Simulation summary

Q: What does PBE give for MgIn (P4/mmm)?
A: The density is 4.90 g/cm³, the energy above competing phases is -24 meV/atom, the cohesive energy is 2.00 eV/atom and the states at Fermi level is 0.41 per eV per atom.

Task: estimate the r2SCAN+U result for Li₃Fe₂O₅ (C2/m, No. 12).
Answer: density 4.02 g/cm³

Q: What does PBE give for Cr3Ga (Pm-3n)?
A: The density is 7.74 g/cm³, the energy above competing phases is 10 meV/atom, the cohesive energy is 3.78 eV/atom and the states at Fermi level is 0.71 per eV per atom.

Task: estimate the r²SCAN result for Yb-124 (Ba₂YbCu₄O₈).
Answer: density 6.91 g/cm³, energy above competing phases -11 meV/atom, cohesive energy 4.79 eV/atom and states at Fermi level 0.16 per eV per atom

Task: estimate the r²SCAN result for K2Nb2MoO9 (Cm).
Answer: density 4.44 g/cm³ and cohesive energy 5.83 eV/atom

Q: What does r²SCAN give for Y₃Bi₄O₈Cl₅ (P4mm, No. 99)?
A: The density is 6.59 g/cm³, the energy above competing phases is 51 meV/atom and the cohesive energy is 4.84 eV/atom.

Task: estimate the r2SCAN+rVV10 result for Cs2Ge2I3Br3 (R3m).
Answer: density 4.42 g/cm³, energy above competing phases 11 meV/atom and cohesive energy 2.92 eV/atom

Task: estimate the PBE result for BPO₄ (Cc, No. 9).
Answer: density 2.61 g/cm³, energy above competing phases 8 meV/atom and cohesive energy 5.98 eV/atom
Experimentally, BPO4 (high-cristobalite type, I-4) has a density of 2.802 g/cm³ (X-ray density).

Q: What does r2SCAN+U+rVV10 give for Rb₃MnBr₅ (I4/mcm, No. 140)?
A: The density is 3.81 g/cm³ and the energy above competing phases is 12 meV/atom.

Task: estimate the r2SCAN+rVV10 result for MoO3 (P21/c).
Answer: density 4.73 g/cm³, energy above competing phases -44 meV/atom and cohesive energy 5.73 eV/atom
Measurements on MoO3 (Pnma) find a density of 4.7 g/cm³ (given as relative density). Measurements on MoO3 (rhombic, Pnma) find a cohesive energy of 5.5367 eV per atom (0 K).

Q: What does r2SCAN+rVV10 give for YPtSb (F-43m)?
A: The density is 9.55 g/cm³, the energy above competing phases is -168 meV/atom and the cohesive energy is 5.76 eV/atom.

Task: estimate the r²SCAN result for CrMnFe4As2 (P21/m).
Answer: density 7.14 g/cm³, energy above competing phases 47 meV/atom, cohesive energy 4.06 eV/atom and states at Fermi level 0.44 per eV per atom